{"formula": "ZrNiSi2", "sg": "Cmcm", "xc": "r2SCAN", "avg. Bader vol. (Zr) [Å3]": 14.0, "avg. Bader vol. (Ni) [Å3]": 14.7, "avg. Bader vol. (Si) [Å3]": 14.7}
{"formula": "La3NiGa3", "sg": "C2/m, no. 12", "xc": "r2SCAN", "avg. Bader vol. (La) [Å3]": 25.5, "avg. Bader vol. (Ni) [Å3]": 19.3, "avg. Bader vol. (Ga) [Å3]": 25.6}
{"formula": "Ir2Zn5Ga", "sg": "Immm, no. 71", "xc": "r2SCAN", "avg. Bader vol. (Ir) [Å3]": 20.9, "avg. Bader vol. (Zn) [Å3]": 13.8, "avg. Bader vol. (Ga) [Å3]": 13.8}
{"formula": "CsUTe2Cl", "sg": "P2_1/m, no. 11", "xc": "r2SCAN+rVV10", "avg. Bader vol. (Cs) [Å3]": 39.5, "avg. Bader vol. (U) [Å3]": 22.4, "avg. Bader vol. (Te) [Å3]": 48.7, "avg. Bader vol. (Cl) [Å3]": 33.4}
{"formula": "Sr2Pt7", "sg": "R-3m", "xc": "r2SCAN", "avg. Bader vol. (Sr) [Å3]": 16.8, "avg. Bader vol. (Pt) [Å3]": 19.7}
{"formula": "Ag3Bi3NpS8", "sg": "R-3m, no. 166", "xc": "r2SCAN", "avg. Bader vol. (Ag) [Å3]": 18.9, "avg. Bader vol. (Bi) [Å3]": 21.9, "avg. Bader vol. (Np) [Å3]": 18.9, "avg. Bader vol. (S) [Å3]": 26.2}
{"formula": "Ba4NiOs2O12", "sg": "R-3m, no. 166", "xc": "r2SCAN+U", "avg. Bader vol. (Ba) [Å3]": 21.2, "avg. Bader vol. (Ni) [Å3]": 8.8, "avg. Bader vol. (Os) [Å3]": 9.3, "avg. Bader vol. (O) [Å3]": 12.2}
{"formula": "TiTaAl6", "sg": "P4/mmm, no. 123", "xc": "r2SCAN", "avg. Bader vol. (Ti) [Å3]": 12.2, "avg. Bader vol. (Ta) [Å3]": 23.5, "avg. Bader vol. (Al) [Å3]": 14.9}
{"formula": "NaLiBaSn", "sg": "F-43m, no. 216", "xc": "r2SCAN", "avg. Bader vol. (Na) [Å3]": 10.2, "avg. Bader vol. (Li) [Å3]": 4.7, "avg. Bader vol. (Ba) [Å3]": 32.3, "avg. Bader vol. (Sn) [Å3]": 65.6}
{"formula": "K2Zn5P4", "sg": "Cmcm, no. 63", "xc": "r2SCAN", "avg. Bader vol. (K) [Å3]": 19.3, "avg. Bader vol. (Zn) [Å3]": 14.1, "avg. Bader vol. (P) [Å3]": 26.3}
{"formula": "Mg3Ag4Zn2In2", "sg": "P-3m1, no. 164", "xc": "r2SCAN", "avg. Bader vol. (Mg) [Å3]": 6.7, "avg. Bader vol. (Ag) [Å3]": 24.8, "avg. Bader vol. (Zn) [Å3]": 18.8, "avg. Bader vol. (In) [Å3]": 24.7}
{"formula": "Hf2WAu", "sg": "P4/mmm, no. 123", "xc": "r2SCAN", "avg. Bader vol. (Hf) [Å3]": 14.2, "avg. Bader vol. (W) [Å3]": 22.6, "avg. Bader vol. (Au) [Å3]": 24.3}
{"formula": "Na2CuZnF6", "sg": "P2_1/c, no. 14", "xc": "r2SCAN+U", "avg. Bader vol. (Na) [Å3]": 8.1, "avg. Bader vol. (Cu) [Å3]": 8.7, "avg. Bader vol. (Zn) [Å3]": 8.4, "avg. Bader vol. (F) [Å3]": 13.7}
{"formula": "Ca3Pt4Zn7", "sg": "C2/m, no. 12", "xc": "r2SCAN", "avg. Bader vol. (Ca) [Å3]": 13.1, "avg. Bader vol. (Pt) [Å3]": 26.5, "avg. Bader vol. (Zn) [Å3]": 15.5}
{"formula": "Tl2Cu2USe4", "sg": "C2/m, no. 12", "xc": "r2SCAN+rVV10", "avg. Bader vol. (Tl) [Å3]": 29.9, "avg. Bader vol. (Cu) [Å3]": 13.7, "avg. Bader vol. (U) [Å3]": 20.3, "avg. Bader vol. (Se) [Å3]": 28.5}
{"formula": "Cr3B4", "sg": "Immm, no. 71", "xc": "r2SCAN", "avg. Bader vol. (Cr) [Å3]": 8.7, "avg. Bader vol. (B) [Å3]": 7.9}